{"formula": "Rb₅InC₂O₆F₂", "sg": "Pm, #6", "xc": "DFT (r2SCAN)", "mean distance from the In site to its 8 nearest neighbours [Å]": 2.892}